First-principles data

1. Al2NP (space group #156), +2.4% biaxial strain in the (0001) plane, other dimensions held: DFT (PBE) (remark: without LO-TO splitting) highest zone-center phonon frequency 606 cm⁻¹
2. AlBNAs (space group #187): DFT (LDA) (remark: without LO-TO splitting) highest zone-center phonon frequency 959 cm⁻¹